[DFT (r2SCAN)] Ba4AgBi3O12 in Im-3m: ΔHf = -1.85 eV per atom
[r2SCAN+rVV10] Rb2CrAs2 in Ibam, orthorhombic: ΔHf = -0.46 eV per atom
[r2SCAN+rVV10] LuScS2Br2 in Pmm2, orthorhombic: ΔHf = -2.16 eV per atom
[DFT (r2SCAN)] La4UN5 in I4, tetragonal: ΔHf = -1.58 eV per atom
[DFT (r2SCAN)] In3ZrS6 in P2_1/m, monoclinic: ΔHf = -0.96 eV per atom
[r2SCAN+rVV10] Rb2K2CdAs2 in R-3m, rhombohedral: ΔHf = -0.52 eV per atom
[DFT (r2SCAN)] NbRu4Ga3 in Pmmm, orthorhombic: ΔHf = -0.42 eV per atom
[DFT (r2SCAN)] Ti4MoCo5 in P4/mmm, tetragonal: ΔHf = -0.29 eV per atom
[r2SCAN+U] Li5NiF8 in Cmmm, orthorhombic: ΔHf = -2.80 eV per atom
[r2SCAN+rVV10] ordered NbSeI0.5Br0.5 in Imm2, orthorhombic: ΔHf = -1.00 eV per atom
[DFT (r2SCAN)] La5Ge3N9 in Aea2, orthorhombic: ΔHf = -1.08 eV per atom
[r2SCAN+rVV10] Ba7AuBi2O2 in I4/mmm: ΔHf = -1.56 eV per atom
[DFT (r2SCAN)] Sc2Mg2Tc in I4/mmm, tetragonal: ΔHf = -0.18 eV per atom
[DFT (r2SCAN)] NiZn3 in I4/mmm, tetragonal: ΔHf = -0.17 eV per atom
[r2SCAN+rVV10] TlAlTe2 in I4/mcm, tetragonal: ΔHf = -0.55 eV per atom
[r2SCAN+rVV10] C10H12La2O16 in P2_1/c, monoclinic: ΔHf = -1.27 eV per atom
[r2SCAN+rVV10] Sr3US6 in R-3c, rhombohedral: ΔHf = -2.01 eV per atom
[DFT (r2SCAN)] G-phase Sc6Ni16Ge7: ΔHf = -0.60 eV per atom
[r2SCAN+rVV10] K3Sc2PaTe6 in C2/m: ΔHf = -1.36 eV per atom
[DFT (r2SCAN)] Pd3Cu12Au in P4/mmm, tetragonal: ΔHf = -0.09 eV per atom
[r2SCAN+rVV10] Ba2Zn2Sb2O in P63/mmc: ΔHf = -1.35 eV per atom
[DFT (r2SCAN)] LaYIn4 in F-43m, cubic: ΔHf = -0.54 eV per atom
[DFT (r2SCAN)] Zr6MoPd in I4/mmm, tetragonal: ΔHf = -0.14 eV per atom
[DFT (r2SCAN)] Mg15Al in P-6m2: ΔHf = 0.01 eV per atom